Calculated properties

HSE06 hybrid DFT predicts that Zn substituting for Mg in Mg2PdBi [P4/mmm] (1 in 16) has an electronic density of states near the Fermi level (within about 0.4 eV) of 0.304 states/eV per atom.

BLYP predicts that a (11-20) film of CuO2Br (about 9 Å thick (on the ordered crystal's own axes), with Ni for the outermost Cu) has a WF of 5.55 eV.